When sphalerite (ZnS) (+1.6% biaxial strain in the (001) plane, other dimensions held) is calculated with revPBE+D3(BJ), the harmonic average of the effective mass of holes over crystal directions is 0.371 m_0. In the lab, unstrained ZnS (zincblende, F-43m) shows a hole mass of 0.59 m_e (300 K).
When macedonite (PbTiO$_{3}$) (at 15 GPa) is calculated with DFT (PBE), the harmonic average of the effective mass of holes over crystal directions is 0.419 m_0.
We ran TASK on K4ZnAs2 [R-3m] (at 1 GPa) (remark: doubtful) and found that its harmonic average of the effective mass of holes over crystal directions is 3.427 m_0.
We ran DFT (PBEsol) on tetragonal ScInN$_{2}$ [P4/mmm] (remark: doubtful) and found that its harmonic average of the effective mass of holes over crystal directions is 0.514 m_0.
When trigonal B$_{2}$NP [P3m1] is calculated with RPBE, the harmonic average of the effective mass of holes over crystal directions is 0.326 m_0.
We ran DFT (PBEsol) on cubic Na$_{7}$LiS$_{4}$ [P-43m] (remark: doubtful) and found that its harmonic average of the effective mass of holes over crystal directions is 0.943 m_0.
When half-Heusler LuPdSb [F-43m] is calculated with DFT (LDA) (remark: doubtful: the gap is so narrow that the bands may be inverted), the harmonic average of the effective mass of holes over crystal directions is 0.169 m_0.
When tetragonal GaAl$_{2}$N$_{3}$ [I4/mmm] (-1.5% biaxial strain in the (100) plane) is calculated with DFT (PBE) (remark: doubtful), the harmonic average of the effective mass of holes over crystal directions is 0.561 m_0.
When GaAlN2 [R3m] is calculated with DFT (r2SCAN), the harmonic average of the effective mass of holes over crystal directions is 0.531 m_0.
When trigonal Ga$_{2}$AlN$_{3}$ [P3m1] (+1% biaxial strain in the (0001) plane) is calculated with DFT (PBE), the harmonic average of the effective mass of holes over crystal directions is 0.430 m_0, the elastic strain energy is 2.754 meV per atom and the mean in-plane stress σ$_{∥}$ (positive = tensile) is 4.167 GPa.
When trigonal GeSi$_{3}$ [P3m1] (-1.5% uniaxial strain along [0001], other dimensions held) is calculated with GFN1-xTB (tight binding), the harmonic average of the effective mass of holes over crystal directions is 0.320 m_0, the elastic strain energy is 2.676 meV per atom and the uniaxial stress (+ tensile, − compressive) is -2.570 GPa.
We ran DFT (LDA) on hexagonal La2O2S [P-3m1] and found that its harmonic average of the effective mass of holes over crystal directions is 1.516 m_0.